First-principles data

| Crystal | System | Theory | Remark | Result |
|---|---|---|---|---|
| amorphous InGaZnO4 | O atom (bonded to 1 In and 2 Ga; 3.30 Å from the defect) at an O vacancy (charge 0; the missing O was bonded to 2 In and 1 Ga; nearest metals In at 1.9 Å, In at 1.9 Å, Ga at 3.0 Å, In at 3.1 Å and Ga at 3.5 Å) | HSE06 on r²SCAN geometries | such values missed their lab check; a learned potential made the glass | C_Q (e²qQ/h) of ¹⁷O 4.53 MHz |
| a-In–Ga–Zn–O with cation ratio In:Ga:Zn = 1:1:2 | O atom (bonded to 1 In, 1 Ga and 1 Zn; 3.23 Å from the defect) at an O vacancy (charge 0; the missing O was bonded to 1 In, 1 Ga and 1 Zn; nearest metals Ga at 1.4 Å, In at 1.8 Å, Zn at 2.4 Å, Zn at 3.2 Å and Zn at 3.3 Å) | LAK on r²SCAN geometries | such values missed their lab check; a learned potential made the glass | C_Q (e²qQ/h) of ¹⁷O 5.01 MHz |
| the reaction CHCC* → CHC* + C* on Ru(10-11) | - | r²SCAN+rVV10//rev-vdW-DF2 | not checked against measurements | reaction energy relative to isolated adsorbed species, without coadsorbate interactions -0.99 eV |
| aqueous cleavage of the Si-Si bond of Si(OSiH3)2(SiH3)-SiH3 (a cluster model of silicon under its native oxide) by water | 3 further explicit waters, in pure water, direct path with no adduct | PBE0-D3(BJ)/SMD//B3LYP-D4 | this method missed its lab check; the change with temperature is unreliable | log10 of the Eyring rate constant per bond (s⁻¹) in pure water at 80 °C -1.8; log10 of the Eyring rate constant per bond (s⁻¹) in pure water at 160 °C -0.6 |